PBEsol predicts that a neutral Cu-site vacancy (VCu) in rhombohedral LaCuO3 (40-atom cell, chemical potentials of the pure elements) (remark: doubtful: two programs disagree under PBEsol) has a formation energy E_f of 2.66 eV.

r2SCAN+D3(BJ) gives a freestanding sheet of YZnPS (space group R-3m, no. 166) (1 monolayer) (remark: doubtful) a me* of 0.29 m₀.

r2SCAN predicts that Ta3NbGa2 (space group Amm2, no. 38) has a near-Fermi-level density of states (DOS, window half-width ≈ 0.4 eV) of 0.765 states/eV per atom and a mixing enthalpy with respect to I4/mmm Nb2Ga and I4/mmm Ta2Ga of -0.400 meV atom⁻¹.

HISS gives the InAlSe2 (100) surface (space group P-1, no. 2) (t_film = 14.8 Å) (remark: doubtful: it includes the strain energy of another functional's geometry) a surface formation energy of 0.48 J/m².

MS-PBEl predicts that a Zr-on-Ti substitution (Zr(Ti)) in TiV5 (space group C2/m, no. 12) (1/4 substitution) (remark: doubtful: it includes the strain energy of another functional's geometry) has a substitution energy of 0.56 eV.

r2SCAN gives Ca2Cu2Sn (space group C2/c) a unit cell dimension a of 9.811 angstrom, a cell length b of 5.628 angstrom, a lattice parameter c of 8.166 angstrom, a mass density of 4.949 g cm⁻³, an average nearest-neighbor distance ⟨dNN⟩ of 2.748 angstrom and a conventional-cell β of 104.0 °.

LDA predicts that a freestanding sheet of SbSeCl (space group P63mc, no. 186) (1 monolayer) (remark: doubtful) has an electron affinity of 5.40 eV.

HSE06 gives a Pd-on-In substitution (PdIn) in In2Si2O7 (space group C2/m, no. 12) (1/6 substitution) a calculated E_LUMO − E_HOMO of 2.390 eV, a net spin magnetization integrated over the cell of 1 Bohr magnetons and a largest on-site spin moment of 0.657 Bohr magnetons.